Calculated properties

compound  symmetry  method  result
Mg5Cd  P-62m, hexagonal  DFT-PBEsol  resistivity times mean free path, ρλ (in the basal plane) 12.40 10⁻¹⁶ Ω m²; resistivity times mean free path, ρλ (along c) 9.123 10⁻¹⁶ Ω m²; energy of mixing from Cd and Mg in the P63/mmc structure -48.10 meV/atom
InSn3  I4/mmm, tetragonal  DFT-PBE  resistivity times mean free path, ρλ (in the basal plane) 8.099 10⁻¹⁶ Ω m²; resistivity times mean free path, ρλ (along c) 7.353 10⁻¹⁶ Ω m²; energy of mixing from In and Sn in the I4/mmm structure 0.662 meV/atom
Li2MgAg3  P-3m1, trigonal  DFT-PBE  resistivity times mean free path, ρλ (in the basal plane) 9.757 10⁻¹⁶ Ω m²; resistivity times mean free path, ρλ (along c) 9.994 10⁻¹⁶ Ω m²; energy of mixing from MgAg and LiAg in the Pm-3m structure 1.754 meV/atom
aluminium  I4/mmm, tetragonal  DFT-PBEsol  resistivity times mean free path, ρλ (in the basal plane) 5.099 10⁻¹⁶ Ω m²; resistivity times mean free path, ρλ (along c) 5.028 10⁻¹⁶ Ω m²